Q: What does RPBE//rev-vdW-DF2 give for an adlayer of Cp on Sc/Si-terminated ScSi(010) (axes c < a < b) (1.6 nm² cell) (remark: not checked against measurements)?
A: The average formation energy per adsorbate with respect to CH4 and H2 gases, 0.6 adsorbates/nm² is 5.33 eV, the average formation energy per adsorbate with respect to CH4 and H2 gases, 1.9 adsorbates/nm² is 5.43 eV, the average formation energy per adsorbate with respect to CH4 and H2 gases, 2.5 adsorbates/nm² is 5.52 eV, the average formation energy per adsorbate with respect to CH4 and H2 gases, 3.1 adsorbates/nm² is 5.80 eV, the average formation energy per adsorbate with respect to CH4 and H2 gases, 3.8 adsorbates/nm² is 6.09 eV and the average formation energy per adsorbate with respect to CH4 and H2 gases, 4.4 adsorbates/nm² is 6.27 eV.

Task: estimate the optB88-vdW//r2SCAN+rVV10 result for HfCl4 adsorbed on a full inhibitor layer of butanethiol (bound by BuSH + OH* → C4H9S* + H2O; 3.0 per nm²) on hydroxylated monoclinic ZrO2(-111) with 4.5 bridging OH nm⁻² (1.33 nm² cell) (remark: not checked against measurements).
Answer: adsorption energy of the intact molecule, negative when bound -2.37 eV

Q: What does DD-r2SCAN give for Hg on Si's site in zinc-blende SiGe (F-43m) (an ordered alloy, net spin 2 μB at charge 0 and 1 μB at charge -1) (remark: the spin is unsure; such barriers missed their lab check, and real ones can be far lower)?
A: The non-radiative electron-capture barrier by Marcus theory, starting from charge state 0 is 1.33 eV and the Marcus activation energy for hole capture by the defect in charge state -1 is 0.18 eV.

Task: estimate the optB88-vdW//rev-vdW-DF2 result for the reaction MoO(Cp)* → Mo(Cp)* + O* on Mo(321) (remark: the same calculation in rev-vdW-DF2 missed its lab check).
Answer: E_TS − E_IS, with the adsorbed reactant as initial state 0.51 eV

Task: estimate the r2SCAN-D4//ωB97X-D3(BJ) result for F atom loss from gaseous C2F to form C2 (parent molecule: fluoroethynyl radical) (remark: not checked against measurements).
Answer: D_0 4.97 eV

Q: What does harmonic transition-state theory on r2SCAN+rVV10//rev-vdW-DF2 give for the reaction AlH(CH3)I* → AlH(CH3)* + I* on Al-terminated θ-CuAl2(001) (remark: the same calculation in rev-vdW-DF2 missed its lab check on barriers; an earlier saddle may be higher)?
A: The log10(k_f/s⁻¹) at 200 °C is 9.4, the log10(k_f/s⁻¹) at 300 °C is 9.9, the log10(k_f/s⁻¹) at 400 °C is 10.3, the log10 of the reverse rate constant in s⁻¹ at 300 °C, per site at unit coverages is 10.3 and the log₁₀ of the surface reaction probability per collision from the gas phase at 300 °C is 0.0.

Task: estimate the RPBE//rev-vdW-DF2 result for CH2NCH2/NiSi(111) with mixed Ni/Si termination (remark: the same calculation in rev-vdW-DF2 missed its lab check).
Answer: ΔE_f (vs. CH4(g), NH3(g), H2(g)) 2.30 eV

Task: estimate the PBE0-D3(BJ) on r2SCAN+rVV10 geometries result for the reaction Si-O + CH3OH → Si-OCH3 + H-O of one molecule with one Si-O bond in amorphous SiO2 (at one 1.64 Å bond picked for a low transition state, with the attacked Si bonded to 4 O, and the leaving O to 2 Si at an angle of 128° to the bond) (remark: barely checked against measurements; a learned potential made the glass; probably about 0.2 eV too low, to judge by coupled cluster on molecules).
Answer: transition state energy E_TS (referenced to the free gas and pristine glass) 0.24 eV and barrier height from the molecule's lowest-energy configuration adjacent to the bond 0.50 eV

Q: What does r2SCAN+rVV10//PBE0-D3(BJ) give for the gas-phase reaction CH2CHNH2 → C2H2 + NH3 (remark: not checked against measurements)?
A: The reaction enthalpy at 298 K is 158.5 kJ/mol.

Task: estimate the rev-vdW-DF2 result for CH3C(O)2CHC(CH3)O on the (10-15) surface of ruthenium.
Answer: minimum adsorbate–surface O–Ru distance 2.04 angstrom, minimum adsorbate–surface C–Ru distance 2.18 angstrom, longest intra-adsorbate C-C bond length 1.53 angstrom and longest C-O bond length in the adsorbate 1.43 angstrom

Task: estimate the RPBE//r2SCAN+rVV10 result for the reaction InH3* → In vacancy + InH3(g) at a top In atom (originally bonded to 6 F) on InF3(01-12) (1.17 nm² cell) (remark: not checked against measurements; a state may be metastable).
Answer: etch product desorption energy 2.26 eV

Task: estimate the ωB97M-V/SMD//B3LYP-D4 with 12 explicit outer waters and a learned potential's vibrations result for the aqueous conversion of [Ni(C2H6NO)(H2O)4]⁺ (octahedral, triplet, ligand bound by 1 alcohol O and 1 amine N) to [Ni(C2H7NO)(OH)(H2O)4]⁺ (octahedral, triplet, ligand bound by 1 amine N, protonated at alcohol O) (balanced by liquid water; ligand, in any protonation state: ethanolamine) (remark: not checked against measurements; unsure by about 10 kJ/mol; a structure keeps a stray imaginary mode).
Answer: standard Gibbs energy difference (products − reactants) at 25 °C 10.0 kJ/mol